Crystal & Space group & Case & Method & Result \\
\hline
Mg3CoF8 & Cmmm & +2% biaxial strain in the (100) plane, other dimensions held & PBEsol & mean nearest-neighbour distance 2.012 angstrom; min. F–1NN distance 1.994 angstrom; d$_{max}$ from F to its first coordination shell 2.077 angstrom \\
HfCrN & Cmmm & strained +3.38% in shear between [100] and [001] & PET-OMat-S (machine-learned potential) & E(ε) − E(0) 3.981 meV per atom; shearing stress 3.034 GPa \\
ZnS & P6$_3$mc & (0001) in-plane biaxial strain of -0.8% & PBEsol & strain perpendicular to the (0001) plane 0.529 % \\
MoSiC2 & P-4m2 & - & LAK & mean atomic volume 12.0 Å³ per atom \\